## clean Al(111), reaction TiCl4 → TiCl3* + Cl* (dissociative adsorption), 1.10 nm² surface cell
r²SCAN+rVV10 results
remark: a structure isn't fully relaxed
zero-point correction to the activation barrier (from the adsorbed state): -0.01 eV
zero-point correction to the transition-state energy (relative to the separated reactants): -0.02 eV
zero-point correction to the adsorption energy before reaction: 0.00 eV

## clean Co(0001), surface Co atom (bonded to 9 Co, and to O and C of the adsorbate; 0.1 Å above the adsorbate-free surface's top heavy atom; one of 3 alike) beside intact adsorbed W(CO)6, 1.19 nm⁻² coverage
r²SCAN ΔSCF on r²SCAN+rVV10 geometries results
remark: its lab check passed, but had no case like this; its calibration, in a metal, may not carry over; at best metastable, as a reacted form is lower; about the mean of a spin-split line
core-level Co 2p3/2 binding energy (from the Fermi level, calibrated to one measured line): 778.29 eV

## β-ZrF4(100) with one added ZrF4 unit, ligand transfer F* + NbCl5 → Cl* + NbFCl4, which hands Cl to the added Zr atom (originally bonded to 6 F), 1.54 nm² cell
transition-state theory on ωB97M-V//r²SCAN+rVV10 results
remark: r2SCAN+rVV10 missed its lab check on barriers; a higher saddle may lie on the way; a lower path may exist; the products lie above the transition state
log10 of the rate constant of crossing the barrier in s⁻¹ (from the adsorbed state, 150 °C): 7.2
log10 of the rate constant of crossing the barrier in s⁻¹ (from the adsorbed state, 250 °C): 8.3
log10 of the rate constant of crossing the barrier in s⁻¹ (from the adsorbed state, 350 °C): 9.0

## HfS2 (P-3m1, #164), 1T polytype, pulled in tension in the [2-1-10] direction, other stresses relaxed
r²SCAN+rVV10 results
gap between the layers (at 0% tensile strain): 3.000 Å
gap between the layers (at 1% tensile strain): 3.001 Å
gap between the layers (at 2.5% tensile strain): 3.004 Å
gap between the layers (at 5% tensile strain): 3.007 Å
gap between the layers (at 7.5% tensile strain): 3.005 Å
gap between the layers (at 10% tensile strain): 2.995 Å

## hexagonal La2O3, complex of a substitutional strontium impurity at the lanthanum site and a substitutional yttrium impurity at the lanthanum site, charge -1, atom: Sr with 7 O at 2.44 to 2.90 Å, part of the defect
HSE06 ΔSCF on r²SCAN geometries results
remark: such values missed their lab check, which had only other elements
core-level Sr 3d binding-energy shift (relative to Sr on La's site at charge -1): 0.05 eV

## ZrN (Fm-3m, #225), under (111)[-1-12] shear, all other stress components relaxed
DFT-r2SCAN results
remark: past the first instability in r2SCAN
stiffness of the softest long-wavelength acoustic wave (at 21% shear strain): 26.7 GPa

## α-Al2O3 (R-3c, #167), complex of a substitutional silicon impurity at the aluminum site and a substitutional yttrium impurity at the aluminum site, charge 0, spin 1/2, about C3 symmetry, nucleus: Y with 6 O at 2.14 to 2.17 Å, part of the defect, 2.78 Å from the atom with the most spin
PBEsol on HSE06 geometries results
remark: this charge is never the stable one; the isotropic part lacks core polarization
isotropic ⁸⁹Y hyperfine coupling a: -3.80 MHz
axial ⁸⁹Y hyperfine coupling b (A∥ = a + 2b): -1.31 MHz

## Cl interstitial in amorphous InGaZnO4 (cooling rate 3 K/ps), mean across sites
HSE06 + transition-state theory with r²SCAN prefactors results
remark: a learned potential made the glass; not checked against measurements; a lower hop is often missed; one hop doesn't show how mobile it is
log10 of the lowest-barrier hop's rate per second (charge -1, Cl moves to another place, at 100 °C): -3.0
log10 of the lowest-barrier hop's rate per second (charge -1, Cl moves to another place, at 250 °C): 1.5
log10 of the lowest-barrier hop's rate per second (charge -1, Cl moves to another place, at 400 °C): 4.0

## gaseous CoF(CO)2, name: dicarbonylfluorocobalt
G0W0@ωB97X-D3(BJ)//ωB97X-D3(BJ) results
remark: not checked against measurements
binding energy of occupied level 7 (counted from the highest, with levels of like energy grouped): 10.9 eV
binding energy of occupied level 8 (counted from the highest, with levels of like energy grouped): 11.4 eV
binding energy of occupied level 9 (counted from the highest, with levels of like energy grouped): 12.2 eV
binding energy of occupied level 10 (counted from the highest, with levels of like energy grouped): 12.4 eV
binding energy of occupied level 11 (counted from the highest, with levels of like energy grouped): 12.7 eV
binding energy of occupied level 12 (counted from the highest, with levels of like energy grouped): 12.9 eV

## CuAl2 (I4/mcm, #140), substitutional lanthanum impurity at the aluminum site, chemical-potential range limited by precipitation of the pure elements or by vacancies forming spontaneously, without other compounds as competing phases
DFT-r2SCAN results
remark: not checked against measurements
solution energy (Cu-rich, La from bulk La): -0.09 eV
solution energy (Al-rich, La from bulk La): 0.15 eV

## unpassivated (10-10) face of wurtzite ZnO, ordered monolayer of the amine C8H19N (R-NH2 → RNH2*, R = octyl), 4.47 molecules/nm², 3 per cell
rev-vdW-DF2 results
number of gauche bonds in the tails: 0 per cell
mean number of bonds to the surface: 1 per molecule
mean bond length from the molecule's N to the surface's Zn: 2.10 Å

## amorphous In-Zn oxide (In:Zn = 2:1), O atom (neighbours Zn at 1.91 Å (which has 4 O), In at 2.08 Å (6 O), In at 2.12 Å (5 O)), defect-free, quenched sample 1, 1 eV broadening, energy scale calibrated to ZnO's measured peak
LAK with a full core hole on r²SCAN geometries results
remark: not checked against measurements; a learned potential made the glass
peak cross-section of the O K-edge absorption (1st of 3 peaks): 0.90 Mb
peak cross-section of the O K-edge absorption (2nd of 3 peaks): 0.82 Mb
peak cross-section of the O K-edge absorption (3rd of 3 peaks): 0.33 Mb

## bare TiO2 anatase (101), reaction Ti* + 4 CF3COOH(g) → Ti vacancy holding 4 H + Ti(CF3COO)4(g) at a top Ti atom (originally bonded to 5 O), 1.55 nm² surface cell
rev-vdW-DF2//r²SCAN+rVV10 results
remark: r2SCAN+rVV10 missed its lab check on which materials etch; the last uptake includes an O atom's return to its site
overall reaction energy per atom removed: -0.50 eV

## surface-hydroxylated m-ZrO2(-111) (4.5 OH_br/nm²), O atom (bonded to H and C; donating an H bond to O) of intact adsorbed tBuCOOH, 0.75 nm⁻² coverage
r²SCAN ΔSCF on r²SCAN+rVV10 geometries results
remark: not checked against measurements; at best metastable, as a reacted form is lower
core-level O 1s binding-energy shift (relative to O bonded to H and C in gaseous tBuCOOH): -1.67 eV
initial-state part of the O 1s shift (relative to O bonded to H and C in gaseous tBuCOOH): -0.05 eV
final-state (screening) part of the O 1s shift (relative to O bonded to H and C in gaseous tBuCOOH): -1.62 eV

## Ta2N (P-3m1, #164), freestanding 1.96 nm (0001) film, 12-atomic-layer slab, both surfaces Ta-terminated, unrelaxed spacing of 1.26 Å to the subsurface N layer, T = 300 K, transport along [1-100]
DFT-r2SCAN results
remark: not checked against measurements
ballistic conductance per width: 14.3 G₀/nm
ballistic conductance per cross-sectional area: 0.567 ×10¹⁵ S/m²
ratio to the bulk's ballistic conductance per area: 0.803
ratio to the bulk's conductivity (at the same constant relaxation time): 0.592

## amorphous Ga-Zn-O with Ga:Zn = 1:5, Zn atom (neighbours O at 1.97 and 2.02 Å; H at 1.67 Å; nearest metal Ga at 2.70 Å; 1.67 Å from the defect) at an O vacancy with one H 2.5 Å away (charge -1; as H on metal; the missing O was bonded to 1 Ga and 3 Zn; the metals nearest to the vacant site are Ga at 1.6 Å, Zn at 1.6 Å, Zn at 1.7 Å, Zn at 2.5 Å and Ga at 3.2 Å)
LAK ΔSCF on r²SCAN geometries results
remark: not checked against measurements; a learned potential made the glass; metals trap two of the electrons, and in HSE06 such forms are almost never as stable as charge +1; without the cell's charged background, about 0.2 eV higher per unit of positive charge
core-level Zn 2p binding-energy shift (relative to its element's mean in the defect-free film): 0.40 eV